Bis(1-dimethylamino-2-propoxo)copper adsorbed on a-Si₃N₄ with 4.3 NH₂/nm² and 4.3 NH/nm² (cell footprint 2.33 nm²) was studied in transition-state theory on ωB97M-V//r²SCAN+rVV10 (remark: not checked against measurements; one patch of a glass that a learned potential made; the slab has a lower form), where its Arrhenius activation energy Ea,des for desorption of the intact molecule, T = 250 °C equals 1.33 eV, its log10 of the first-order rate constant for molecular desorption in s⁻¹ at 150 °C equals 2.7, its log10 of the first-order rate constant for molecular desorption in s⁻¹ at 250 °C equals 5.7, its log10 of the first-order rate constant for molecular desorption in s⁻¹ at 350 °C equals 7.8 and its log10 of the first-order rate constant for molecular desorption in s⁻¹ at 450 °C equals 9.2.
The initial uptake of MoOCl4 with no inhibitor on TiN(111), with a full layer of F in the places of the next N versus amorphous SiO2 with 4.1 OH per nm² (under 10 Pa of precursor) was studied in transition-state theory on optB88-vdW//r²SCAN+rVV10 (no better than guessing on published processes) (remark: r2SCAN+rVV10 missed its lab check on sticking probabilities; first steps on ideal surfaces, not a film's selectivity; one patch of a glass that a learned potential made; the slab has a lower form; this approach missed its lab check on selectivity), where its log10 of the uptake rate on F-covered TiN over that on SiO2 (250 °C) equals 0.1 and its log10 of the uptake rate on F-covered TiN over that on SiO2 (400 °C) equals -0.2.
The reaction MoO2Cl2 → MoO2Cl* + Cl* at a full inhibitor layer of (dimethylamino)trimethylsilane (bound by SiMe3(NMe2) → SiC5H14N* + ½ H2; 2.2 per nm²) on Ru (101̄0), bare (0.92 nm² surface unit cell, gas-phase pressure of 10 Pa) was studied in transition-state theory on r²SCAN+rVV10 (remark: not checked against measurements; r2SCAN+rVV10's magnetism here may be an artefact; the product can fall back, so it assumes a further step that takes 1 s; with estimated vibrations), where its log10(net TOF / s⁻¹) at 250 °C, without competing reactions equals 0.1, its log10(net TOF / s⁻¹) at 400 °C, without competing reactions equals 0.0 and its log10(net TOF / s⁻¹) at 550 °C, without competing reactions equals 0.0.
Within transition-state theory on rev-vdW-DF2//r²SCAN+rVV10, the reaction O-H* + HfCl4 → O-HfCl3* + HCl at a full inhibitor layer of (dimethylamino)dimethyl(3,3,3-trifluoropropyl)silane (bound by SiMe2(C2H4CF3)(NMe2) + H* → SiC5H10F3* + C2H7N; 2.1 per nm²) on amorphous SiO2 with 4.1 OH per nm² (1.45 nm² cell, gas at 10 Pa) (remark: not checked against measurements; one patch of a glass that a learned potential made; the slab has a lower form; with estimated vibrations) is found to have a log10(net TOF / s⁻¹) at 150 °C, without competing reactions of -4.9, a log10(net TOF / s⁻¹) at 250 °C, without competing reactions of -4.1 and a log10(net TOF / s⁻¹) at 350 °C, without competing reactions of -3.4.
Within RPBE//r²SCAN+rVV10, the reaction CoCp(CO)2 → Co(C5H5)(CO)* + CO* (CoCp(CO)2 = dicarbonyl(cyclopentadienyl)cobalt) on Cu (111), bare (cell footprint 0.88 nm²) (remark: r2SCAN+rVV10 missed its lab check on barriers; a structure isn't fully relaxed) is found to have a reaction barrier from the adsorbed state of 0.34 eV and an ETS − E(separated reactants) of 1.01 eV.
The reaction GaCl3 → GaCl2* + Cl* at a full inhibitor layer of butanethiol (bound by BuSH → C4H9S* + ½ H2; 5.6 per nm²), less one molecule per cell, on clean TiN(100) (cell footprint 1.78 nm²) was studied in optB88-vdW//r²SCAN+rVV10 (remark: not checked against measurements; from a constrained structure, not a true saddle; other bonds change too; the reference layer relaxed to a lower form; the top may be a constrained point on the way into the layer), where its ETS − E(separated reactants) equals -0.07 eV and its transition-state energy difference between the inhibited and uninhibited surfaces (inhibited − uninhibited, each at its best site) equals 2.99 eV.
The reaction MoH(C5H5)2* + H2 → MoH2(C5H5)2* + H* (with that H on an atom that held the fragment) on amorphous HfO2 with 6.7 OH per nm², carrying the product of O-H* + MoCp2H2 → O-MoH(C5H5)2* + H2 (1.19 nm² cell) was studied in HSE06-D3(BJ)//r²SCAN+rVV10 (remark: not checked against measurements; a product has no bond to the surface, and might desorb; one patch of a glass that a learned potential made; other bonds change too), where its reaction energy before product desorption, relative to the separated reactants equals -1.32 eV.
Within rev-vdW-DF2//r²SCAN+rVV10, the reaction C8H20NSi* → CH2* + C7H18NSi* at a full inhibitor layer of butyl(dimethylamino)dimethylsilane (bound by SiMe2(nBu)(NMe2) → SiC8H20N* + ½ H2; 2.0 per nm²) on W (110), bare (cell footprint 1.48 nm²) (remark: r2SCAN+rVV10 missed its lab check on layers' densities and losses; the products may lie far above their lowest places) is found to have a heat of reaction at the DFT energy level (ΔE), to adsorbed products of -0.82 eV.
Within r²SCAN+rVV10, the reaction InMe3 → InMe2* + Me* (InMe3 = trimethylindium) at a full inhibitor layer of butanethiol (bound by BuSH → C4H9S* + ½ H2; 5.9 per nm²) on Mo (110), bare (cell footprint 1.54 nm²) (remark: not checked against measurements; from a constrained structure, not a true saddle; the inhibitors move aside, over an unknown barrier; the top may be a constrained point on the way into the layer) is found to have an ETS − E(separated reactants) of 1.96 eV.
Within ωB97M-V//r²SCAN+rVV10, the reaction [C6H5N]H* + InCp → [C6H5N]In* + CpH (InCp = (cyclopentadienyl)indium) at a full inhibitor layer of aniline (bound by aniline + OH* → C6H6N* + H2O; 4.5 per nm²) on amorphous Al₂O₃ with 7.2 OH/nm² (cell footprint 1.11 nm²) (remark: not checked against measurements; from a constrained structure, not a true saddle; one patch of a glass that a learned potential made; the slab has a lower form) is found to have an ETS − E(separated reactants) of 3.44 eV and a reaction barrier from the adsorbed state of 3.85 eV.
The reaction Zr(NMe2)4 → C8H23N4Zr* + H* (by C-H scission; Zr(NMe2)4 = tetrakis(dimethylamido)zirconium) on Ru(0001) surface covered by disordered RuO₂ with 3.8 OH/nm² (Ru native-oxide model) (cell footprint 1.57 nm²) was studied in RPBE//r²SCAN+rVV10 (remark: not checked against measurements; its electronic state is in doubt; one patch of a glass that a learned potential made), where its reaction energy before product desorption, relative to the separated reactants equals -0.22 eV.
The reaction PCl3 → PCl2* + Cl* on Ge(100)-(2×1):H with one H per dimer atom (cell footprint 1.28 nm²) was studied in rev-vdW-DF2//r²SCAN+rVV10 (remark: not checked against measurements; other bonds change too), where its reaction energy before product desorption, relative to the separated reactants equals -0.37 eV.
The reaction [C5H4N]H* + HfCl4 → [C5H4N]HfCl3* + HCl at a full inhibitor layer of pyridine (bound by pyridine → C5H4N* + H*; 2.0 per nm²), less one molecule per cell, on amorphous MoO3 with 4.1 OH per nm² (a model of molybdenum's native oxide) (1.46 nm² cell) was studied in r²SCAN+rVV10 (remark: not checked against measurements; one patch of a glass that a learned potential made), where its reaction energy before product desorption, relative to the separated reactants equals 0.26 eV.
The initial uptake of dicarbonyl(cyclopentadienyl)cobalt with no inhibitor on bare molybdenum(110) versus amorphous SiO₂, OH coverage 4.1 nm⁻² (under 10 Pa of precursor) was studied in transition-state theory on optB88-vdW//r²SCAN+rVV10 (no better than guessing on published processes) (remark: r2SCAN+rVV10 missed its lab check on sticking probabilities; first steps on ideal surfaces, not a film's selectivity; one patch of a glass that a learned potential made; the slab has a lower form; this approach missed its lab check on selectivity; uptake on Mo(110) may be too high; uptake on SiO2 may be too low), where its log10 of the Mo(110)/SiO₂ uptake rate ratio at 150 °C equals 14.1, its log10 of the Mo(110)/SiO₂ uptake rate ratio at 250 °C equals 12.3 and its log10 of the Mo(110)/SiO₂ uptake rate ratio at 350 °C equals 11.0.
MoCl5 adsorbed on a full inhibitor layer of butanal (bound by butanal → C4H7O* + ½ H2; 6.1 per nm²), less one molecule per cell, on Co (0001), bare (cell footprint 1.47 nm²) was studied in r²SCAN+rVV10 (remark: not checked against measurements; it binds more strongly between the inhibitors; the adsorbed precursor is ionized, so this holds only at about one per cell; the inhibitors move aside, over an unknown barrier; the reference layer relaxed to a lower form), where its molecular ΔE_ads (negative for binding) equals -1.34 eV.
MoO2Cl2 adsorbed on a full inhibitor layer of bis(dimethylamino)dimethylsilane (bound by SiMe2(NMe2)2 → SiC4H12N* + C2H6N*; 1.3 per nm²), less one molecule per cell, on bare C54-phase TiSi₂(001) (cell footprint 1.57 nm²) was studied in rev-vdW-DF2//r²SCAN+rVV10 (remark: not checked against measurements; its electronic state is in doubt; the slab has a lower form), where its molecular ΔE_ads (negative for binding) equals -4.73 eV.